Calculated properties

Task: estimate the DFT-r2SCAN result for Sr4CuGa3 [Pmm2].
Answer: absorptive part of the interband relative permittivity at 3 eV 6.2 and absorptive part of the interband relative permittivity at 5 eV 4.0